Computed values

1. Ba2BiCu2S5 (C2/m, #12): r2SCAN resistivity times mean free path along worst axis 490 ×10⁻¹⁶ Ω m²
2. BaCaAu2Ge2 (P-3m1, #164): r2SCAN formation energy -0.72 eV per atom
3. SrYMg2 (P4/mmm, #123): r2SCAN magnetisation 0.026 T, spin polarisation at Fermi level -12 %
4. C19H31ClN2O (P1, #1): r2SCAN+rVV10 energy above hull 109 meV/atom, cohesive energy 4.50 eV/atom, density 1.25 g/cm³
5. LaHfGe3 (P6_3/mmc, #194): r2SCAN volume 21.9 Å³ per atom
6. Rb2CuPdF6 (I4/mmm, #139): r2SCAN electron effective mass 2.70 electron masses
7. C14H12BrClN2O4 (P2_1, #4): r2SCAN+rVV10 formation energy -0.21 eV per atom
8. Hf2ZrIn3 (Cmmm, #65): r2SCAN calculated band gap with spin-orbit coupling 0.00 eV
9. Ta7Ir (Pm-3, #200): r2SCAN reflectance (450 nm) 61 %, reflectance (550 nm) 60 %, reflectance (633 nm) 59 %, reflectance (650 nm) 60 %
10. Ca2Pd2Al (C2/c, #15): r2SCAN elastic constant (C11) 112 GPa, elastic constant (C12) 45.3 GPa, elastic constant (C13) 53.0 GPa, elastic constant (C22) 97.0 GPa, elastic constant (C23) 45.5 GPa, elastic constant (C33) 109 GPa
11. FrMg4Bi2Sb (P4/mmm, #123): r2SCAN+rVV10 formation energy -0.54 eV per atom
12. Rh2CrAl (P4/mmm, #123): r2SCAN permittivity at 633 nm (ε1) 3.3, permittivity at 633 nm (ε2) 21
13. KGaSb4 (Pnma, #62): r2SCAN+rVV10 shear modulus 18.6 GPa, Young's modulus 45.2 GPa, Poisson ratio 0.21, density 5.08 g/cm³, hydrostatic bulk modulus 25.1 GPa, universal anisotropy index 0.39
14. KGdAu2Sb2 (P-3m1, #164): r2SCAN+rVV10 sizes of spin moments (with spin-orbit coupling, Gd) 7.05 μB, net spin moment (with spin-orbit coupling) 7.07 μB per formula unit
15. C30H16CuN6O2 (P-1): HSE06 calculated band gap 0.52 eV
16. Rb2LiCmCl6 (Fm-3m, #225): r2SCAN+rVV10 shifted to the HSE06 gap refractive index at long wavelengths 1.68, electronic permittivity 2.81, refractive index at 589 nm 1.70, Abbe number 49, onset of direct absorption at 1 per μm 6.33 eV, calculated onset above band gap 0.18 eV